[GGA-PBEsol] trigonal ditantalum nitride (P3̄m1), molybdenum atoms randomly occupying tantalum lattice sites, 12.1 defects per 100 lattice sites, i.e. 18% of the Ta sublattice (remark: a cell changed shape, which a film might not allow): RMS atomic displacement from lattice sites = 0.10 Å, largest principal strain against the perfect crystal at equal volume (in any cell, uncertain by up to 2 points) = 13.2 %
[r²SCAN-D4//ωB97X-D3(BJ)] gaseous VCl3(NMe2)⁺, singlet, cation of: trichloro(dimethylamido)vanadium: ΔE(singlet → triplet) excluding zero-point energy = 0.85 eV
[LAK on r²SCAN geometries] amorphous InGaZnO_x (In/Ga/Zn molar ratio 1/1/4), O atom (bonded to 1 Ga and 3 Zn; 3.73 Å from the defect) at interstitial H (charge +1; as a hydroxyl; nearest metals In at 2.5 Å, Zn at 2.5 Å, Zn at 2.5 Å, Zn at 2.7 Å and In at 2.8 Å) (remark: such values missed their lab check; a learned potential made the glass; includes a lasting rearrangement of the glass): ¹⁷O quadrupolar coupling constant C_Q = -2.42 MHz
[scalar-relativistic LDA] single gas-phase pair of neutral Ni and Lu atoms, pair energy minus the sum of the isolated-atom energies, lowest state found (remark: not checked against measurements): interaction energy ΔE_int at 0.3 Å = 10804.1 eV, interaction energy ΔE_int at 0.35 Å = 7130.5 eV, interaction energy ΔE_int at 0.4 Å = 4792.0 eV, interaction energy ΔE_int at 0.45 Å = 3318.6 eV, interaction energy ΔE_int at 0.5 Å = 2364.6 eV, interaction energy ΔE_int at 0.6 Å = 1262.4 eV
[PBEsol ΔSCF on r²SCAN geometries] wurtzite aluminum nitride, S–vacancy complex (S_N–Vac_Al), charge -2, atom: Al with 3 N at 1.87 to 1.88 Å and 1 S at 2.20 Å, 2.2 Å from the defect (remark: such values missed their lab check, which had only other elements): ΔBE(Al 2p) vs. defect-free bulk = -0.73 eV
[LC-ωPBE-D3(BJ)/SMD//B3LYP-D4] Ge–Ge bond rupture on H₂O attack in aqueous medium (germanium represented by the cluster GeH₂F–GeH₃), model with 3 extra explicit waters, reacting associatively in pure water (remark: this method missed its lab check): reactant-complex free energy at 25 °C, referenced to the free reactants = 23.1 kJ mol⁻¹, ΔG(INT1, adduct) at 25 °C relative to separated reactants = 83.5 kJ mol⁻¹, free energy of the second transition state (Ge–Ge bond breaking) with respect to the isolated reactants at 25 °C = 161.9 kJ mol⁻¹, Gibbs free energy of the second intermediate (bond cleaved, new group on the central atom) relative to the separated reactants at 25 °C = 151.2 kJ mol⁻¹, product-complex free energy at 25 °C, referenced to the free reactants = 12.5 kJ mol⁻¹
[r²SCAN+rVV10] α-quartz SiO₂(0001) with 9.7 OH per nm², all in geminal Si(OH)2 pairs, etch step (*O)2Si(OH)2 + HF(g) → (*O)SiF(OH)2 + *OH (HF breaking the Si-O back bond, with a neighbouring group of the surface as the proton's relay), 1.44 nm² supercell (remark: not checked against measurements): adsorption energy before reaction (negative if bound) = -0.58 eV, E(product) − E(separated reactants) = 0.43 eV, reaction energy from the separated reactants to the product, at the best site found = -0.29 eV
[GGA-PBEsol] the Σ85 (11 7 0)[001] symmetric tilt grain boundary in bcc Mo (remark: the same calculation in r2SCAN missed its lab check): EGB = 1.965 J/m²
[rev-vdW-DF2] the reaction IrCp(CO)2* → IrCp(CO)* + CO* on Ir(111) (remark: this method puts whole depositions too far uphill): reaction energy E_rxn, non-interacting separate adsorbates = -0.35 eV
[r²SCAN] Σ5 (310)[001] symmetric tilt CSL boundary in L1₂ Al₃Sc with Sc substituted by Cu, optimal segregation site, A = 1.06 nm² per solute atom: shortest Cu-Al distance from the solute = 2.47 Å, shortest Cu-Sc distance from the solute = 2.84 Å, Voronoi atomic volume of segregated Cu = 16.1 Å3
[r²SCAN] amorphous In-Ga-O with In:Ga = 3:1, 12 O atoms (those within 4 Å of the defect) at an O vacancy holding one H (charge +1; as H on metal; the missing O was bonded to 1 In and 2 Ga; nearest metals Ga at 1.8 Å, Ga at 2.2 Å, In at 2.3 Å, In at 3.2 Å and Ga at 3.2 Å) (remark: not checked against measurements; a learned potential made the glass; without the cell's charged background, about 0.2 eV higher per unit of positive charge): mean O 1s ΔBE (initial state, same atoms, defective minus defect-free) = 0.15 eV
[B2GP-PLYP-D3(BJ)//ωB97X-D3(BJ)] gaseous TiCl(OH)2, name: chlorodihydroxotitanium (remark: not checked against measurements): vertical ionization energy = 8.10 eV, adiabatic ionisation potential (AIP) = 7.85 eV, vertical first electron affinity = 0.30 eV
[rev-vdW-DF2] β-Si3N4(0001) with 6.0 NH2 and 6.0 NH per nm², band of the antisymmetric N-H stretch of weakly hydrogen-bonded NH2 bonded to Si (one mode per cell) at the reacting site after the step N-H* + SiMe2(NMe2)2 → N-SiMe(NMe2)2* + CH4, 1.5 nm² cell (remark: not checked against measurements; the product may have lower forms): integrated IR absorption intensity per cell, polarised along the surface normal = 19 km/mol
[transition-state theory with Eckart tunneling on PBE0-D3(BJ)//ωB97X-D3(BJ)] gas-phase reaction MoOCl4 + Si(OCH3)(OSiH3)3 → MoO(OSi(OSiH3)3)Cl3 + CH3Cl, second reactant: a molecular model of a methoxy group; surface modeled: silica (remark: not checked against measurements): log10 rate constant (cm3 molecule-1 s-1, 100 °C, high-P limit) = -43.4, log10 rate constant (cm3 molecule-1 s-1, 200 °C, high-P limit) = -37.7, log10 rate constant (cm3 molecule-1 s-1, 300 °C, high-P limit) = -33.9, log10 rate constant (cm3 molecule-1 s-1, 400 °C, high-P limit) = -31.2
[HSE06-D3(BJ)//r²SCAN+rVV10] amorphous Al₂O₃ surface with an OH density of 7.2 nm⁻², reaction O-[C4H12NSi]* + Mo(NtBu)2(NMe2)2 → O-Mo(NtBu)2(NMe2)* + [C4H12NSi]NMe2 (Mo(NtBu)2(NMe2)2 = bis(tert-butylimido)bis(dimethylamido)molybdenum) at a full inhibitor layer of bis(dimethylamino)dimethylsilane (bound by SiMe2(NMe2)2 + H* → SiC4H12N* + C2H7N; 1.8 per nm²), surface cell area 1.11 nm² (remark: not checked against measurements; one patch of a glass that a learned potential made; the slab has a lower form): reaction energy before product desorption, relative to the separated reactants = 2.94 eV
[ωB97M-V//ωB97X-D3(BJ)] process e⁻ + SiF(NH₂)₃ → SiF(NH₂)₂ + NH₂⁻ (dissociative attachment, gas phase) (remark: not checked against measurements): thermochemical threshold at 0 K = 4.30 eV
[ωB97M-V on a saddle from the learned potential OrbMol-v2] gas-phase abstraction reaction of H atoms with RuOF₄ to give RuOF₃ and HF (remark: not checked against measurements; DFT didn't confirm this saddle): electronic energy of the doublet transition state relative to the separated reactants = 41.7 kJ mol⁻¹
[ωB97M(2)//PBE0-D3(BJ)] gas-phase reaction W(NEtMe)6 → W(NHMe)(NEtMe)5 + C2H4 (remark: not checked against measurements): enthalpy of activation, ΔH‡, at T = 298 K for one step = 277.5 kJ mol⁻¹
[rev-vdW-DF2//r²SCAN+rVV10] amorphous WO3 with 4.1 OH per nm² (a model of tungsten's native oxide), reaction O-[C3H9Si]* + MoCl5 → O-MoCl4* + [C3H9Si]Cl at a full inhibitor layer of (dimethylamino)trimethylsilane (bound by SiMe3(NMe2) + H* → SiC3H9* + C2H7N; 2.7 per nm²), less one molecule per cell,, 1.46 nm² cell (remark: not checked against measurements; an unconfirmed saddle; one patch of a glass that a learned potential made): ETS − E(separated reactants) = 1.87 eV, reaction barrier from the adsorbed state = 2.59 eV
[r²SCAN] amorphous In-Zn oxide (In:Zn = 1:3), In atom (bonded to 6 O; 3.16 Å from the defect) at an O vacancy holding one H (charge -1; as H on metal; the missing O was bonded to 1 In and 3 Zn; nearest metals Zn at 1.5 Å, Zn at 2.0 Å, Zn at 2.1 Å, In at 2.1 Å and In at 3.5 Å) (remark: not checked against measurements; a learned potential made the glass; it may ionize in a larger cell; metals trap two of the electrons, and in HSE06 such forms are almost never as stable as charge +1; without the cell's charged background, about 0.2 eV higher per unit of positive charge; with the core hole its sign may differ): initial-state In 1s core-level shift (CLS) from the mean In binding energy in the defect-free film = 0.15 eV, initial-state In 1s core-level shift (CLS) from the same atom's binding energy in the pristine structure = 0.16 eV
[r²SCAN] amorphous In-Ga oxide (In:Ga = 1:1), Ga atom (bonded to 4 O at 1.81 to 1.90 Å), defect-free, quenched sample 2 (remark: such values missed their lab check; a learned potential made the glass; the sign means little, as η is near 1): ⁷¹Ga quadrupole coupling C_Q (eQV_zz/h) = 26.9 MHz, electric field gradient asymmetry parameter = 0.96
[ωB97M(2)//PBE0-D3(BJ)] the gas-phase reaction GeMe3(NEt2) → GeHMe3 + EtN=CHMe (remark: not checked against measurements): ΔH_rxn at 298 K = 82.0 kJ mol⁻¹
[ωB97M-V//PBE0-D3(BJ)] gas-phase reaction Ta(NtBu)(OiPr)3 → Ta(NtBu)(OH)(OiPr)2 + propene (remark: not checked against measurements): enthalpy of activation, ΔH‡, at T = 298 K for one step = 256.0 kJ mol⁻¹, GTS − G_reactants at 298 K and 1 bar, single step = 251 kJ mol⁻¹, GTS − G_reactants at 500 K and 1 bar, single step = 247 kJ mol⁻¹, GTS − G_reactants at 700 K and 1 bar, single step = 244 kJ mol⁻¹
[HSE] V_O with added N near the a-Al₂O₃/a-InGaZn₄O₇ interface, distance from interface 2 into the amorphous InGaZn₄O₇: 0.2 Å (remark: one site in one model; shallow levels aren't counted; includes a wider rearrangement of the stack): most stable defect charge state with the Fermi energy at the amorphous InGaZn₄O₇ valence-band edge = 3 e, q at EF = E_CBM of amorphous InGaZn₄O₇ = -1 e